{"formula": "Pd3PtAl3Ge", "sg": "R3", "case": "+1.6% biaxial strain in the (0001) plane, other dimensions held", "xc": "PET-OMAD-S (machine-learned potential)", "strain-induced change in total energy [meV/atom]": 7.586, "average of the two in-plane principal stresses (tension taken as positive) [GPa]": 5.055}
{"formula": "ScTaO4", "sg": "Cmmm", "case": "-1.2% biaxial strain in the (001) plane", "xc": "DFT-PBE", "strain-induced change in total energy [meV/atom]": 4.009, "average of the two in-plane principal stresses (tension taken as positive) [GPa]": -4.131}